Formula & Space group & Method & Result \\
\hline
SrCaO2 & I41/amd & PBEsol & formation energy -2.92 eV per atom \\
double perovskite CoLa$_{2}$O$_{6}$Pt & - & PBEsol & magnetic moment 0.30 μB per atom \\